Computed values

According to DFT (r2SCAN), the (100) face of CaCN$_{2}$ (calcium carbodiimide) [Pnma, No. 62] (N termination above Ca, from the bulk band edges) has an ionization energy of 5.24 eV. According to DFT (r2SCAN), the (10$\bar{1}$0) hexagonal dipalladium silicide surface (Pd termination above Si) has a surface formation energy of 1.54 J m-2. According to r2SCAN+rVV10 with HSE06 band edges, a Tm atom occupying a Ga lattice site in AlGaSb$_{2}$ [R3m, No. 160] (in the growth environment that most promotes this defect) has a defect formation energy with E$_{F}$ halfway between the VBM and CBM of 2.20 eV. According to DFT (r2SCAN), the (010) surface of Sn2P2S6 [Pc] (ending in half a plane of S over half a plane of S and SnP, from the bulk band edges) has a CBM depth below vacuum of 3.75 eV. According to r2SCAN with HSE06 band edges, a F atom occupying a S lattice site in stannite-type CZSiS (in the growth environment that most promotes this defect) has an E$_{form}$ at the VBM (q = +1) of 0.54 eV, an E$_{form}$ at the VBM (q = -1) of 4.01 eV, an E$_{form}$ at the VBM (q = -2) of 7.04 eV and an E$_{form}$ at the VBM (q = -3) of 9.66 eV. According to r2SCAN with HSE06 band edges, BiTaO$_{4}$ (bismuth orthotantalate) [Pnna, No. 52] has a p-type doping limit above the VBM of 1.31 eV and a depth of the n-type pinning level below E$_{C}$ of 0.99 eV. At the r2SCAN with HSE06 band edges level, a Ga antisite on the Y site in Ga$_{2}$Y$_{4}$O$_{9}$ [P2$_{1}$/c, No. 14] (4e site (0.27, 0.1, 0.8)) (remark: further charges may be stable) shows an E$_{ZPL}$ (electron capture, initial charge +1) of 4.23 eV, a relaxation energy for electron capture in charge state +1 of 1.40 eV, a mean phonon energy E$_{ph}$ for capture of an electron by the +1 charge state of 47 meV, a lower limit on the Huang–Rhys factor for electron capture by a center of charge +1 of 30.0, a classical electron capture barrier for charge state +1 of 1.43 eV and a photoluminescence peak energy for radiative recombination of a conduction-band electron with the defect in charge state +1 of 2.83 eV. At the DFT (r2SCAN) level, the (110) Heusler InCu$_{2}$Sc surface (InCu2Sc termination above InCu2Sc) shows a vertical relaxation of surface scandium (negative towards the centre of the slab) of 0.06 Å, a vertical relaxation of surface copper (negative towards the centre of the slab) of -0.09 Å and a vertical relaxation of surface indium (negative towards the centre of the slab) of 0.04 Å.